Simulation summary

Formula, System, Functional, Remark, Result
alpha-phase Al2O3 with a clean exposed (0001) plane, "ordered monolayer of the carboxylic acid C7HF5O2 (R-COOH → RCOO* + H*, R = pentafluorophenyl, H* on a surface anion)", rev-vdW-DF2, "not checked against measurements; a small difference, which magnifies errors", differential reaction energy per molecule from 2.56 to 3.41 molecules/nm² (negative = favorable) -3.0 eV
bare anatase TiO2(101), "ordered monolayer of the carboxylic acid C7HF5O2 (R-COOH → RCOO* + H*, R = pentafluorophenyl, H* on a surface anion)", optB88-vdW on rev-vdW-DF2 geometries, "not checked against measurements; a small difference, which magnifies errors", differential reaction energy per molecule from 2.07 to 2.58 molecules/nm² (negative = favorable) -2.6 eV; differential reaction energy per molecule from 2.58 to 3.45 molecules/nm² (negative = favorable) -2.0 eV
Ta(110) (clean surface), "ordered monolayer of the thiol C11H25NS (R-SH → RS* + ½ H2, R = 11-aminoundecyl)", BEEF-vdW on rev-vdW-DF2 geometries, "not checked against measurements; a small difference, which magnifies errors", differential reaction energy per molecule from 3.72 to 4.35 molecules/nm² (negative = favorable) -3.4 eV; differential reaction energy per molecule from 4.35 to 5.21 molecules/nm² (negative = favorable) -1.1 eV
bare RuAl(110), "ordered monolayer of the carboxylic acid C12H24O2 (R-COOH → RCOO* + ½ H2, R = undecyl)", r2SCAN+rVV10 on rev-vdW-DF2 geometries, "not checked against measurements; r2SCAN+rVV10's magnetism here may be an artefact; a small difference, which magnifies errors", differential reaction energy per molecule from 3.19 to 3.99 molecules/nm² (negative = favorable) -2.3 eV; differential reaction energy per molecule from 3.99 to 5.32 molecules/nm² (negative = favorable) -2.6 eV
bare monoclinic ZrO2(-111), "ordered monolayer of the carboxylic acid C12H24O3 (R-COOH → RCOO* + H*, R = 11-hydroxyundecyl, H* on a surface anion)", rev-vdW-DF2, "not checked against measurements; a small difference, which magnifies errors", differential reaction energy per molecule from 2.25 to 4.51 molecules/nm² (negative = favorable) -2.6 eV
Al(111) (clean surface), "ordered monolayer of the phosphonic acid C8H19O3P (R-PO(OH)2 → RPO3H* + ½ H2, R = octyl)", r2SCAN+rVV10 on rev-vdW-DF2 geometries, "not checked against measurements; a thicker slab binds a little more weakly; a small difference, which magnifies errors", differential reaction energy per molecule from 3.63 to 4.15 molecules/nm² (negative = favorable) -2.8 eV; differential reaction energy per molecule from 4.15 to 4.84 molecules/nm² (negative = favorable) -3.2 eV
clean AlN(10-10) surface, "ordered monolayer of the phosphonic acid C12H27O3P (R-PO(OH)2 → RPO3H* + H*, R = dodecyl, H* on a surface anion)", optB88-vdW on rev-vdW-DF2 geometries, "not checked against measurements; a small difference, which magnifies errors; at one density or more, protons moved, so the layer isn't quite the equation's product", differential reaction energy per molecule from 2.59 to 3.24 molecules/nm² (negative = favorable) -8.3 eV
Ni(111) (clean surface), "ordered monolayer of the phosphonic acid C12H11O3P (R-PO(OH)2 → RPO3H* + ½ H2, R = biphenyl-4-yl)", BEEF-vdW on rev-vdW-DF2 geometries, "not checked against measurements; a small difference, which magnifies errors", differential reaction energy per molecule from 3.21 to 3.85 molecules/nm² (negative = favorable) -1.4 eV; differential reaction energy per molecule from 3.85 to 4.81 molecules/nm² (negative = favorable) 0.5 eV
clean NiAl(110) surface, "ordered monolayer of the alkyne C8H6 (R-C≡CH → RCC* + ½ H2, R = phenyl)", r2SCAN+rVV10 on rev-vdW-DF2 geometries, "not checked against measurements; a small difference, which magnifies errors", differential reaction energy per molecule from 3.46 to 4.33 molecules/nm² (negative = favorable) -1.7 eV
"bare WC(0001), ending in W", "ordered monolayer of the phosphonic acid C12H27O3P (R-PO(OH)2 → RPO3H* + ½ H2, R = dodecyl)", rev-vdW-DF2, "not checked against measurements; a small difference, which magnifies errors", differential reaction energy per molecule from 3.42 to 3.90 molecules/nm² (negative = favorable) -4.5 eV; differential reaction energy per molecule from 3.90 to 4.55 molecules/nm² (negative = favorable) -5.1 eV
Pt(111) (clean surface), "ordered monolayer of the phosphonic acid C12H27O3P (R-PO(OH)2 → RPO3H* + ½ H2, R = dodecyl)", optB88-vdW on rev-vdW-DF2 geometries, "not checked against measurements; a small difference, which magnifies errors", differential reaction energy per molecule from 3.75 to 4.28 molecules/nm² (negative = favorable) -1.6 eV
Ag(111) (clean surface), "ordered monolayer of the sulfonic acid C12H26O3S (R-SO3H → RSO3* + ½ H2, R = dodecyl)", BEEF-vdW on rev-vdW-DF2 geometries, "not checked against measurements; a small difference, which magnifies errors", differential reaction energy per molecule from 3.47 to 3.97 molecules/nm² (negative = favorable) -1.4 eV; differential reaction energy per molecule from 3.97 to 4.63 molecules/nm² (negative = favorable) -0.5 eV
"bare tetragonal SrTiO3(001), SrO-ended", "ordered monolayer of the carboxylic acid C19H38O2 (R-COOH → RCOO* + H*, R = octadecyl, H* on a surface anion)", r2SCAN+rVV10 on rev-vdW-DF2 geometries, "not checked against measurements; a small difference, which magnifies errors", differential reaction energy per molecule from 3.30 to 4.95 molecules/nm² (negative = favorable) -3.1 eV
bare (001)-oriented monoclinic HfO2 surface, "ordered monolayer of the carboxylic acid C12H25NO2 (R-COOH → RCOO* + H*, R = 11-aminoundecyl, H* on a surface anion)", rev-vdW-DF2, "not checked against measurements; the surface may rebuild to a lower form; a small difference, which magnifies errors; at one density or more, includes a rearrangement of the surface", differential reaction energy per molecule from 2.53 to 3.79 molecules/nm² (negative = favorable) -3.2 eV
uncoated wurtzite-phase ZnO (10-10), "ordered monolayer of the phosphonic acid C6H2F5O3P (R-PO(OH)2 → RPO3H* + H*, R = pentafluorophenyl, H* on a surface anion)", rev-vdW-DF2, "not checked against measurements; a small difference, which magnifies errors; at one density or more, protons moved, so the layer isn't quite the equation's product", differential reaction energy per molecule from 2.39 to 2.98 molecules/nm² (negative = favorable) -3.5 eV; differential reaction energy per molecule from 2.98 to 3.98 molecules/nm² (negative = favorable) -2.1 eV
β-Si3N4(0001) with OH at 6.0 × 10¹⁴ cm⁻² and NH at 6.0 × 10¹⁴ cm⁻², "ordered monolayer of the silanetriol C12H25F3O3Si (O-H* + R-Si(OH)3 → O-Si(OH)2R* + H2O, R = 12,12,12-trifluorododecyl)", r2SCAN+rVV10 on rev-vdW-DF2 geometries, "not checked against measurements; the silanes aren't cross-linked; the uncoated surface has a lower, rebuilt form; a small difference, which magnifies errors", differential reaction energy per molecule from 2.00 to 4.00 molecules/nm² (negative = favorable) -0.8 eV
clean rutile GeO2(110), "ordered monolayer of the thiol C4H10S (R-SH → RS* + H*, R = butyl, H* on a surface anion)", r2SCAN+rVV10 on rev-vdW-DF2 geometries, "not checked against measurements; sensitive to the slab's thickness; a small difference, which magnifies errors; at one density or more, not every molecule is bonded to the surface; at one density or more, protons moved, so the layer isn't quite the equation's product", differential reaction energy per molecule from 3.74 to 4.20 molecules/nm² (negative = favorable) -0.3 eV
clean GaN(10-10) surface, "ordered monolayer of the phosphonic acid C8H19O3P (R-PO(OH)2 → RPO3H* + H*, R = octyl, H* on a surface anion)", rev-vdW-DF2, "not checked against measurements; a small difference, which magnifies errors; at one density or more, protons moved, so the layer isn't quite the equation's product", differential reaction energy per molecule from 2.43 to 3.04 molecules/nm² (negative = favorable) -6.1 eV; differential reaction energy per molecule from 3.04 to 4.06 molecules/nm² (negative = favorable) -2.3 eV
Au(111) (clean surface), "ordered monolayer of the carboxylic acid C7HF5O2 (R-COOH → RCOO* + ½ H2, R = pentafluorophenyl)", BEEF-vdW on rev-vdW-DF2 geometries, "not checked against measurements; without the herringbone reconstruction; a small difference, which magnifies errors", differential reaction energy per molecule from 2.75 to 3.43 molecules/nm² (negative = favorable) -0.2 eV; differential reaction energy per molecule from 3.43 to 3.92 molecules/nm² (negative = favorable) -0.5 eV
Ir(111) (clean surface), "ordered monolayer of the thiol C11H25NS (R-SH → RS* + ½ H2, R = 11-aminoundecyl)", rev-vdW-DF2, "not checked against measurements; a thicker slab probably binds a little more strongly; a small difference, which magnifies errors", differential reaction energy per molecule from 3.93 to 4.49 molecules/nm² (negative = favorable) -2.5 eV; differential reaction energy per molecule from 4.49 to 5.24 molecules/nm² (negative = favorable) -1.4 eV
bare β-Ga2O3(010), "ordered monolayer of the phosphonic acid C6H7O3P (R-PO(OH)2 → RPO3H* + H*, R = phenyl, H* on a surface anion)", rev-vdW-DF2, "not checked against measurements; the uncoated surface has a lower, rebuilt form; a small difference, which magnifies errors; at one density or more, protons moved, so the layer isn't quite the equation's product; at one density or more, includes a rearrangement of the surface", differential reaction energy per molecule from 1.46 to 2.91 molecules/nm² (negative = favorable) -3.6 eV; differential reaction energy per molecule from 2.91 to 4.37 molecules/nm² (negative = favorable) -2.2 eV
Ti(0001) (clean surface), "ordered monolayer of the thiol C6H6S (R-SH → RS* + ½ H2, R = phenyl)", rev-vdW-DF2, "not checked against measurements; r2SCAN+rVV10's magnetism here may be an artefact; a small difference, which magnifies errors; at one density or more, a ring has leant over, and binds through its carbons; at one density or more, a packing with broken molecules is lower, so the layer may not last; at one density or more, without spin, though the layer may be magnetic", differential reaction energy per molecule from 3.37 to 3.85 molecules/nm² (negative = favorable) -7.5 eV
clean TiN(100) surface, "ordered monolayer of the carboxylic acid C12H25NO2 (R-COOH → RCOO* + ½ H2, R = 11-aminoundecyl)", BEEF-vdW on rev-vdW-DF2 geometries, "not checked against measurements; a small difference, which magnifies errors", differential reaction energy per molecule from 3.20 to 3.74 molecules/nm² (negative = favorable) -3.6 eV; differential reaction energy per molecule from 3.74 to 4.48 molecules/nm² (negative = favorable) -2.6 eV
clean RuO2(110) surface, "ordered monolayer of the phosphonic acid C12H27O3P (R-PO(OH)2 → RPO3H* + H*, R = dodecyl, H* on a surface anion)", r2SCAN+rVV10 on rev-vdW-DF2 geometries, "not checked against measurements; r2SCAN+rVV10's magnetism here may be an artefact; a small difference, which magnifies errors; at one density or more, a proton has passed between the heads, so the equation gives their average form; at one density or more, without spin, though the layer may be magnetic", differential reaction energy per molecule from 2.55 to 3.40 molecules/nm² (negative = favorable) -2.7 eV
clean hexagonal La2O3(0001), "ordered monolayer of the sulfonic acid C6H6O3S (R-SO3H → RSO3* + H*, R = phenyl, H* on a surface anion)", rev-vdW-DF2, "not checked against measurements; a small difference, which magnifies errors; at one density or more, includes a rearrangement of the surface", differential reaction energy per molecule from 2.99 to 3.74 molecules/nm² (negative = favorable) -3.2 eV; differential reaction energy per molecule from 3.74 to 4.99 molecules/nm² (negative = favorable) -0.9 eV
"4H-SiC(0001), with one OH on each top Si atom", "ordered monolayer of the aminosilane C10H12F5NSi (O-H* + R-SiMe2(NMe2) → O-SiMe2R* + HNMe2, R = pentafluorophenyl)", r2SCAN+rVV10 on rev-vdW-DF2 geometries, "not checked against measurements; on the hexagonally stacked one of this polytype's two terraces; a small difference, which magnifies errors", differential reaction energy per molecule from 2.04 to 2.44 molecules/nm² (negative = favorable) 2.9 eV; differential reaction energy per molecule from 2.44 to 3.05 molecules/nm² (negative = favorable) 0.7 eV
Cu(110) (clean surface), "ordered monolayer of the carboxylic acid C19H38O2 (R-COOH → RCOO* + ½ H2, R = octadecyl)", r2SCAN+rVV10 on rev-vdW-DF2 geometries, "not checked against measurements; a thicker slab binds a little more weakly; a small difference, which magnifies errors", differential reaction energy per molecule from 3.72 to 4.46 molecules/nm² (negative = favorable) -3.2 eV; differential reaction energy per molecule from 4.46 to 5.58 molecules/nm² (negative = favorable) -2.5 eV
clean rutile SnO2(110), "ordered monolayer of the sulfonic acid C18H38O3S (R-SO3H → RSO3* + H*, R = octadecyl, H* on a surface anion)", r2SCAN+rVV10 on rev-vdW-DF2 geometries, "not checked against measurements; sensitive to the slab's thickness; a small difference, which magnifies errors", differential reaction energy per molecule from 2.33 to 3.11 molecules/nm² (negative = favorable) -3.6 eV
H–Ge(111) (one H on each surface Ge), "ordered monolayer of the alkene C12H7F17 (Ge-H* + R-CH=CH2 → Ge-CH2CH2R*, R = 1H,1H,2H,2H-perfluorodecyl)", optB88-vdW on rev-vdW-DF2 geometries, "not checked against measurements; a small difference, which magnifies errors", differential reaction energy per molecule from 2.41 to 2.89 molecules/nm² (negative = favorable) -3.2 eV; differential reaction energy per molecule from 2.89 to 3.61 molecules/nm² (negative = favorable) -2.5 eV